Task: estimate the r2SCAN+SOC result for AgPd6Pt2 [Immm] (remark: doubtful: it includes the strain energy of another functional's geometry).
Answer: ΔH_mix relative to Pt8Ag (I4/mmm) and Pd8Ag (I4/mmm) -24.00 meV/atom